Simulation summary

1. trigonal lead hafnium zirconium sulfide (Pb<sub>3</sub>HfZr<sub>2</sub>S<sub>9</sub>) [P3m1, #156]: r2SCAN hole conductivity effective mass (directional harmonic mean) 0.781 m₀
2. Ag5CuSb2 [Pmm2]: PBE density of electronic states g(E) within roughly 0.2 eV on either side of the Fermi level 0.256 states/eV per atom
3. orthorhombic Fe-Ni compound FeNi<sub>3</sub> [Cmmm, #65]: MACE-MPA-0 (machine-learned potential) formation energy 0.0 eV/atom
4. NbMo [Pm-3m]: PBEsol VRH Poisson's ratio 0.333, v<sub>L</sub> (polycrystal) 6.030 km/s, polycrystalline shear wave velocity 3.016 km/s, Θ<sub>D</sub> (elastic) 397.6 K, elastic stiffness c11 407.9 GPa, elastic stiffness c12 148.1 GPa; vs experimental value: Nb0.5Mo0.5 (alloy, bcc, Im-3m): Debye temperature 380 K (calorimetric)
5. rhombohedral Ni-Au compound NiAu [R-3m, #166]: AM05 density of electronic states g(E) within roughly 0.2 eV on either side of the Fermi level 1.236 states/eV per atom, Fermi velocity averaged over the Fermi surface 2.907 10⁵ m/s, spin polarisation near the Fermi level -61.55 %, maximum atom-resolved spin moment 0.358 μB
6. chalcopyrite CuBS<sub>2</sub>, -1.2% biaxial strain in the (001) plane: PET-OMAD-S (machine-learned potential) strain energy 2.359 meV per atom, average in-plane stress (σ<sub>xx</sub> + σ<sub>yy</sub>)/2 (tensile > 0) -2.375 GPa
7. Sn<sub>3</sub>PbS<sub>2</sub>Se<sub>2</sub>, sheet, +1.5% biaxial strain in its plane: PBE (remark: doubtful) E<sub>vac</sub> − E<sub>CBM</sub> 3.1 eV
8. monoclinic cadmium zinc oxide (CdZn<sub>2</sub>O<sub>3</sub>) [Cm, #8]: PBEsol mean atomic volume 13 Å³/atom